With DFT (r2SCAN), we obtain for a Zn atom (bonded to 4 O; to 5 O without the defect; 4.00 Å from the defect) at an O vacancy holding two H (charge 0; as two H on metals; the missing O was bonded to 4 Zn; nearest metals Zn at 1.7 Å, Zn at 2.0 Å, Zn at 2.1 Å, Zn at 2.6 Å and In at 3.1 Å) in amorphous oxide of In and Zn in the atomic ratio 1:5 (remark: not checked against measurements; a learned potential made the glass; with the core hole its sign may differ) an initial-state Zn 1s core-level binding energy shift relative to the Zn average in the defect-free film of 0.10 eV and a ΔEB(Zn 1s, initial state) with respect to the same site in the defect-free cell of 0.04 eV.
Calculations on Si on the Hf site neighboring Sc on the Hf site in monoclinic hafnium dioxide in No. 14 (charge 0, spin 1/2, about C1 symmetry, nucleus: O with 1 O at 2.10 Å and 3 Hf at 2.10 to 2.16 Å, 2.1 Å from the atom with the most spin) with r2SCAN on HSE06 geometries (remark: a lower, rearranged state exists) yield a ¹⁷O NQCC of -5.78 MHz and a spin density integrated over the atom's Voronoi cell of 0.445 electrons.